First-principles data

a Ga DB (As_2O back-bonded) near Al2O3/GaAs(001) with Ga termination (0.8 Å into the GaAs from interface 1, the upper cation-terminated (001) face of GaAs against Al2O3, total charge 0, reaction: Ga• + H2O → Ga-OH + H) was studied in DFT-r2SCAN (remark: one path at one site in one model; the released atom ends up bonded, not free; an end point may not be fully relaxed; the products have a lower arrangement; not checked against measurements), where its reverse activation energy equals 0.35 eV. A Zn atom (bonded to 4 O; 3.76 Å from the defect) at interstitial H (charge -1; as H on metal; nearest metals Zn at 1.6 Å, Ga at 2.4 Å, Ga at 2.6 Å, Zn at 3.3 Å and Zn at 3.4 Å) in a-InGaZnO4 obtained at a quenching rate of 270 K ps⁻¹ was studied in HSE06 on r2SCAN geometries (remark: such values missed their lab check; a learned potential made the glass; usually not the lowest form at this charge; includes a lasting rearrangement of the glass), where its ⁶⁷Zn NQCC (C_Q) equals -26.4 MHz. Within PBE0-D3(BJ)/SMD//B3LYP-D4, the breaking of the In-O bond in a cluster model of In2O3, In(OH)2(H2O)-OIn(OH)2(H2O), on reaction with H2PO4⁻ in the aqueous phase (3 additional explicit water molecules, 1 M etchant, pathway in which the metal first binds the incoming group) (remark: this method missed its lab check; the change with temperature is unreliable; the metal has fewer neighbors than in many solids, so may react far more easily than its film; the metal may hold too few waters; ωB97M-V's barriers on metals are below measured ones; forms with a further bridge, which can be much lower, were left out) is found to have a log10 k (Eyring, per bond, k in s⁻¹, 80 °C, 1 M etchant) of 6.3 and a log10 k (Eyring, per bond, k in s⁻¹, 160 °C, 1 M etchant) of 7.4. Within r2SCAN+rVV10, Mo(NMe2)4 adsorbed on Ru(0001), with a full layer of H in fcc hollows (coverage 0.99 per nm², intact) (remark: at best metastable, as a reacted form is lower in r2SCAN+rVV10) is found to have a substrate deformation energy E_def,sub of 0.00 eV, an E(adsorbate in adsorbed geometry) − E(relaxed free adsorbate) of 0.05 eV, an interaction energy of the deformed adsorbate and surface of -1.44 eV and a nonlocal dispersion component of E_ads of -0.69 eV. the aqueous reaction HF + H16OSi10 (SMILES O[Si]12[SiH2][SiH]3[SiH2][SiH]([SiH2][SiH]([SiH2]3)[SiH2]1)[SiH2]2) → H17FOSi10 (SMILES O[Si]1(F)[SiH2][SiH]2[SiH2][SiH]([SiH3])[SiH2][SiH]([SiH2]2)[SiH2]1) (1 mol dm⁻³ in pure water, undissociated forms, no explicit solvent) was studied in ωB97M-V/C-PCM//B3LYP-D4 (remark: checked against only a few measurements), where its Gibbs free energy change for the reaction at 25 °C equals -90.2 kJ/mol. Within CCSD(T)//ωB97X-D3(BJ), the VO(NH2)⁻ + NH2 channel of dissociative attachment to VO(NH2)2 in the gas phase (remark: not checked against measurements; some of this molecule's thresholds have a large triples correction) is found to have a thermodynamic threshold energy at 0 K of 3.05 eV. Interstitial N paired with W substituting for Cu in copper in Fm-3m (108-site supercell, pair separation 4.10 Å, 1 common host neighbor, N coordinated by 6 Cu) was studied in PBEsol on rescaled r2SCAN geometries (remark: not checked against measurements), where its binding energy (positive for attraction) equals 0.049 eV. Within PBEsol ΔSCF on r2SCAN+rVV10 geometries, a Cl atom (bonded to Hf; one of 2 alike) of intact adsorbed HfCl4 on Mo(110)-(2×1)-O (θ = 1/2, 3-fold hollow sites) (θ = 0.89 nm⁻²) (remark: its lab check passed, but had no case like this; at best metastable, as a reacted form is lower) is found to have a BE(Cl 2p3/2) relative to the Fermi edge with single-line experimental calibration of 198.60 eV.